DFT results

At the HSE06 level, alpha-Al2O3(0001) surface (space group R-3c, #167) (terminated by Al over 3 O, from the bulk band edges) shows an E_vac − E_VBM of 7.41 eV.
At the HSE06 level, SrTi(BO3)2(01-12) surface (space group R-3, #148) (terminated by half a layer of O over B, O, half a layer of O and SrTi, from the bulk band edges) shows an E_vac − E_VBM of 8.38 eV.